Computed values

rigid-ion Morse (force field) run on Mg5ZnO6 (P31m) finished: energy of mixing from ZnO and MgO in the P63mc structure = -0.374 meV/atom